Simulation summary

Crystal & Space group & Case & measured & Method & Remark & Result \\
\hline
tetragonal nickel aluminum silicide (Ni$_{2}$AlSi$_{3}$) & P$\bar{4}$m2, no. 115 & - & - & r²SCAN & - & magnetic moment 0.0 μB/atom \\
orthorhombic divanadium carbide (102) surface & Pbcn, no. 60 & - & - & r²SCAN & - & vacuum work function 4.7 eV \\
tetragonal silver zinc aluminum selenide (AgZn$_{2}$AlSe$_{4}$) & I$\bar{4}$2m, no. 121 & - & - & Boltzmann equation in the hybrid HSE06 & - & wave-like tunneling fraction of κ$_{L}$ at room temperature from the Boltzmann transport equation with HSE06 2.83 %; ratio of κ$_{L}$ along the most conductive direction to that along the least conductive at room temperature (Boltzmann transport, HSE06) 1.10; lattice thermal conductivity along the least conductive direction at room temperature (BTE, HSE06) 3.36 W m⁻¹ K⁻¹; average phonon linewidth-to-frequency ratio at room temperature from the Boltzmann transport equation with HSE06 1.82 %; HSE06-BTE ⟨κ$_{l}$⟩ at room temperature 3.59 W m⁻¹ K⁻¹; average lattice thermal conductivity at room temperature for a grain size of 20 nm (HSE06) 1.18 W m⁻¹ K⁻¹ \\
rhombohedral KPo$_{4}$Te$_{3}$ & R$\bar{3}$m, no. 166 & - & - & r2SCAN+rVV10 & - & formation energy -0.2 eV atom⁻¹ \\
trigonal Mn$_{3}$Ni$_{2}$Zn intermetallic & P$\bar{3}$m1, no. 164 & - & - & r²SCAN & - & shear modulus μ 72 GPa; E 185 GPa \\
CaGa3AlThN6 & P1 & - & - & an optimally tuned hybrid (PBE-based, with a spin-orbit correction) & - & calculated lowest direct band gap minus fundamental band gap from the optimally tuned hybrid 0.25 eV \\
orthorhombic magnesium nickel manganese fluoride (MgNiMnF$_{6}$) & Pna2$_{1}$, no. 33 & - & - & Boltzmann equation in r2SCAN+U & - & proportion of κ$_{lat}$ due to intermode phonon tunnelling at room temperature (Boltzmann transport, r²SCAN+U) 13.40 %; r2SCAN+U BTE mode-averaged phonon linewidth normalized by frequency at room temperature 1.85 % \\
monoclinic La$_{2}$O$_{2}$(O$_{2}$) & C2/m, no. 12 & temperature: 300 & - & Boltzmann equation in PET-MAD, on a structure that the potential relaxed and DFT didn't & - & wave-like tunneling fraction of κ$_{L}$ at room temperature from the Boltzmann transport equation with a machine learning potential 2.18 %; four-phonon scattering fraction for heat-carrying phonons at room temperature (BTE, MLIP) 5.4 %; Λ$_{50}$ at room temperature (phonon BTE, MLIP) 30.3 nm; phonon thermal conductivity along a at room temperature from the BTE with MLIP force constants 9.89 W m⁻¹ K⁻¹; lattice thermal conductivity along the b axis at room temperature from the Boltzmann transport equation with a machine-learning potential 9.81 W m⁻¹ K⁻¹; phonon thermal conductivity along the c axis at room temperature from the BTE with an ML potential 6.61 W m⁻¹ K⁻¹ \\
cubic magnesium silver phosphide (MgAgP) & P$\bar{4}$3m, no. 215 & - & - & r²SCAN & - & shear modulus μ 26 GPa; E 70 GPa \\
rhombohedral Ba$_{2}$Pb$_{2}$Ti$_{3}$GeO$_{12}$ & R3m, no. 160 & - & - & r2SCANh & - & calculated E$_{g}$ (with SOC) 3.40 eV; theoretical density 7.38 g cm⁻³; E$_{hull}$ (compound itself excluded from the hull) 46 meV atom⁻¹ \\
beta-CdP2 & P43212 & (001) surface & - & r²SCAN & - & surface energy per unit area 0.5 J/m2 \\
trigonal potassium iron platinum oxide (KFePt$_{2}$O$_{6}$) & P$\bar{3}$1m, no. 162 & - & - & r2SCAN+U & the magnetic order is undecided & maximum on-site magnetic moment 3.99 μ_B; saturation magnetization 0.37 T; energy gain of the FM state over the most stable alternative spin configuration 0.0 meV per magnetic atom \\
orthorhombic strontium gallate & Pnma, no. 62 & - & SrGa2O4 (phase not stated): optical gap = 4.7 eV (optical absorption) & HSE06 & - & calculated minimum direct band gap 4.64 eV; calculated E$_{g}$ (with SOC) 4.64 eV \\
cubic calcium mercury titanium oxide (CaHg$_{3}$Ti$_{4}$O$_{12}$) & Im$\bar{3}$, no. 204 & - & - & HSE06 & - & calculated band gap 3.1 eV \\
MgTe & P63/mmc & (21-30) surface & - & r2SCAN+rVV10 & - & surface energy per unit area 0.6 J/m2 \\
monoclinic cesium rubidium zirconium telluride (CsRbZrTe$_{3}$) & P2$_{1}$/c, no. 14 & - & - & r²SCAN & - & magnetic moment 0.0 μB/atom \\